- Ge3Si [No. 166], biaxially strained by +1.5% in the (0001) plane: PET-MAD-S 1.6 (machine-learned potential) lowest optical phonon frequency at Γ (imaginary shown as negative) 53.60 1/cm
- NiAs2 [Fm-3m], +1.5% uniaxial strain along [110]: DFT-PBE lowest optical phonon frequency at Γ (imaginary shown as negative) 155.8 1/cm
- fluorite-type cobalt disilicide, biaxially strained by -3% in the (001) plane: DFT (LDA) lowest optical phonon frequency at Γ (imaginary shown as negative) 320.9 1/cm
- indium arsenide, +2% strain along [111], no Poisson relaxation: DFT-PBE lowest optical phonon frequency at Γ (imaginary shown as negative) 193.6 1/cm
- CdI2-type titanium ditelluride, biaxially strained by +1% in the (0001) plane: DFT (LDA) lowest optical phonon frequency at Γ (imaginary shown as negative) 103.7 1/cm
- KLaSn2O6 [No. 25]: MACE-MPA-0 (machine-learned potential) lowest optical phonon frequency at Γ (imaginary shown as negative) 48.62 1/cm
- NaTlGeF6 [No. 216]: DFT-PBEsol lowest optical phonon frequency at Γ (imaginary shown as negative) 65.90 1/cm
- Mg2TiGeO6 [No. 146]: rigid-ion Morse (force field) lowest optical phonon frequency at Γ (imaginary shown as negative) 208.4 1/cm
- L12 Ni3Ga: MACE-MPA-0 (machine-learned potential) lowest optical phonon frequency at Γ (imaginary shown as negative) 158.1 1/cm
- PtRuGeSi [Pmc21]: MACE-MPA-0 (machine-learned potential) lowest optical phonon frequency at Γ (imaginary shown as negative) 72.05 1/cm
- BaPbPI [Pmm2]: DFT-PBE lowest optical phonon frequency at Γ (imaginary shown as negative) -27.22 1/cm
- MgPdO2 [No. 166]: DFT-PBEsol lowest optical phonon frequency at Γ (imaginary shown as negative) -142.1 1/cm